Calculated properties

Q: What does HSE06 give for Sb_{Y} in C-type Y2O3 (Y sublattice position coordinated by 6 O atoms, mean separation 2.28 Å, total spin magnetization 0 μB (charge state +2), 1 μB (charge state +1)) (remark: one charge is never the lowest (negative U); the host also self-traps holes; such values missed their lab check)?
A: The luminescence band width at 0 K for capture of a hole by the defect with charge +1 is 0.71 eV.

Q: What does DD-r2SCAN give for the S_{O}–H_{i} complex in monoclinic HfO2 [P21/c] (O sublattice position coordinated by 3 Hf atoms, mean separation 2.08 Å, total spin magnetization 1 μB (charge state 0), 0 μB (charge state -1)) (remark: one charge is never the lowest (negative U); such values missed their lab check)?
A: The luminescence band width at 0 K for capture of an electron by the defect with charge 0 is 0.61 eV.

Task: estimate the HISS result for N_{O} in HfZrO4 [Pc] (on the O site with 2 Hf + 2 Zr neighbours at a mean 2.19 Å, and after electron capture on the O site with 2 Hf + 2 Zr neighbours at a mean 2.19 Å, net spin 0 μB at charge +5 and 1 μB at charge +4, metastable at charge +4) (remark: it has rearranged away from the named sites; one charge is never the lowest (negative U); an unsure charge correction; a lower structure may be missing; the host also self-traps holes; such values missed their lab check).
Answer: luminescence band width at 0 K for capture of a hole by the defect with charge +4 0.49 eV

Task: estimate the DD-r2SCAN result for Fe_{Sn} in rutile SnO2 (spin state with total moment 3 μB for defect charge +1 and 4 μB for defect charge 0) (remark: such values missed their lab check).
Answer: luminescence band width at 0 K for capture of an electron by the defect with charge +1 0.57 eV

Q: What does DD-r2SCAN give for vanadium (V, which isn't a vacancy) on Si's site next to a vacancy of Si in 4H-SiC [P63mc] (on the hexagonal site of Si and the quasi-cubic site of Si, net spin 2 μB at charge -1 and 1 μB at charge -2) (remark: the spin is unsure; a lower electronic state was found; such values missed their lab check)?
A: The luminescence band width at 0 K for capture of an electron by the defect with charge -1 is 0.39 eV and the luminescence band width at 0 K for capture of a hole by the defect with charge -2 is 0.35 eV.

Q: What does HISS give for the Zn_{Al}–H_{i} complex in alpha-Al2O3 [R-3c] (spin state with total moment 1 μB for defect charge +1 and 0 μB for defect charge 0) (remark: such values missed their lab check)?
A: The luminescence band width at 0 K for capture of an electron by the defect with charge +1 is 0.73 eV.

Task: estimate the DD-r2SCAN result for the S_{Ge}–Sn_{Ge} complex in Ge (spin state with total moment 0 μB for defect charge +2 and 1 μB for defect charge +1) (remark: such values missed their lab check).
Answer: luminescence band width at 0 K for capture of an electron by the defect with charge +2 0.05 eV and luminescence band width at 0 K for capture of a hole by the defect with charge +1 0.06 eV

Q: What does HISS give for O_{Si} in Si (spin state with total moment 0 μB for defect charge 0 and 1 μB for defect charge -1) (remark: it has rearranged away from the named sites; a lower electronic state was found; such values missed their lab check)?
A: The luminescence band width at 0 K for capture of an electron by the defect with charge 0 is 0.14 eV and the luminescence band width at 0 K for capture of a hole by the defect with charge -1 is 0.11 eV.

Task: estimate the HSE06 result for C on O's site next to interstitial Cu in alpha-quartz SiO2 [P3221] (net spin 1 μB at charge -2 and 0 μB at charge -3, in a metastable form at charge -2) (remark: one charge is never the lowest (negative U); an unsure charge correction; such values missed their lab check).
Answer: luminescence band width at 0 K for capture of an electron by the defect with charge -2 0.67 eV and luminescence band width at 0 K for capture of a hole by the defect with charge -3 0.56 eV

Task: estimate the DD-r2SCAN result for Ta_{Ga} in GaAs (spin state with total moment 0 μB for defect charge +2 and 1 μB for defect charge +1) (remark: such values missed their lab check).
Answer: luminescence band width at 0 K for capture of an electron by the defect with charge +2 0.12 eV

Task: estimate the DD-r2SCAN result for Na_{Al} in AlN (M_tot = 2 μ_B at q = 0, M_tot = 1 μ_B at q = -1, metastable state at q = -1) (remark: such values missed their lab check).
Answer: luminescence band width at 0 K for capture of an electron by the defect with charge 0 0.55 eV and luminescence band width at 0 K for capture of a hole by the defect with charge -1 0.50 eV

Task: estimate the HISS result for Sb_{La} in hexagonal La2O3 (M_tot = 0 μ_B at q = +2, M_tot = 1 μ_B at q = +1, metastable state at q = +1) (remark: one charge is never the lowest (negative U); one vibration describes it poorly; the host also self-traps holes; such values missed their lab check).
Answer: luminescence band width at 0 K for capture of a hole by the defect with charge +1 0.42 eV